Simulation summary

NbCrSe5 (P21/m, monoclinic) was studied in r2SCAN+rVV10, where its formation energy from the elements equals -0.76 eV atom⁻¹.
Within HSE06, La2NiVO6 (R-3) (at 3 GPa) is found to have a net magnetization of 0.10 μ_B/atom.
Within optPBE-vdW, SbCl5 (antimony pentachloride) (P21/c, monoclinic) is found to have a calculated smallest valence-to-conduction band gap at the same k-point of 1.652 eV.
Within rVV10, C12H9NOS2 (P21/c) (at 2 GPa) (remark: doubtful: the cell isn't fully relaxed; without LO-TO splitting) is found to have an ω_max(Γ) of 3223 cm⁻¹.